## ordered Zr0.5Ti0.5Fe in No. 123
DFT-LDA results
electronic density of states near the Fermi level (within about 0.2 eV): 0.531 states/eV per atom

## Pt2AuAl in P4/mmm, on the lattice of Pt2CuAl
HSE06 hybrid DFT results
electronic density of states near the Fermi level (within about 0.2 eV): 0.127 states/eV per atom

## Y2ZnIn in Fm-3m, +1.5% biaxial strain in the (110) plane
HSE06 hybrid DFT results
electronic density of states near the Fermi level (within about 0.2 eV): 0.531 states/eV per atom
average electron speed at the Fermi level: 4.631 10⁵ m/s
energy relative to the unstrained structure: 4.328 meV/atom
avg. in-plane stress (+ = tension): 1.869 GPa

## Sn7C in No. 6, under +5.4% shear between [001] and [010]
r2SCAN meta-GGA results
electronic density of states near the Fermi level (within about 0.2 eV): 0.209 states/eV per atom
energy relative to the unstrained structure: 6.464 meV/atom
τ_shear: 1.297 GPa

## HfNi4Cu in No. 216, lattice fixed to that of TaNi4Cu
DFT (PBEsol) results
electronic density of states near the Fermi level (within about 0.2 eV): 0.604 states/eV per atom
Drude plasma energy ħω_p averaged over directions: 3.874 eV
orientation-averaged ρλ product: 11.53 10⁻¹⁶ Ω m²

## WCoCu in No. 44
HISS results
electronic density of states near the Fermi level (within about 0.2 eV): 0.382 states/eV per atom
average electron speed at the Fermi level: 6.024 10⁵ m/s

## V3C4 in No. 71
WC results
electronic density of states near the Fermi level (within about 0.2 eV): 0.686 states/eV per atom

## hexagonal ZrO, uniaxial [1-100] strain of +0.8%
LAK results
electronic density of states near the Fermi level (within about 0.2 eV): 0.024 states/eV per atom
energy relative to the unstrained structure: 0.667 meV/atom
uniaxial normal stress (compression negative): 2.297 GPa

## Sr5Mg in No. 155
HSE06 hybrid DFT results
remark: doubtful: the average over energy may be far from the value at the Fermi level itself, and can even change the other way
electronic density of states near the Fermi level (within about 0.2 eV): 0.945 states/eV per atom

## AgIn2Sn in No. 8
r2SCAN meta-GGA results
remark: doubtful
electronic density of states near the Fermi level (within about 0.2 eV): 0.408 states/eV per atom

## PtAgIn6 in No. 187
HSE06 hybrid DFT results
electronic density of states near the Fermi level (within about 0.2 eV): 0.385 states/eV per atom

## CaIrB in No. 187
r2SCAN meta-GGA results
electronic density of states near the Fermi level (within about 0.2 eV): 0.326 states/eV per atom
average electron speed at the Fermi level: 5.812 10⁵ m/s
Drude plasma energy ħω_p averaged over directions: 5.030 eV
intraband plasma energy for polarisation parallel to the basal plane: 5.859 eV
orientation-averaged ρλ product: 15.65 10⁻¹⁶ Ω m²
resistivity–mean free path product in the basal plane: 12.33 10⁻¹⁶ Ω m²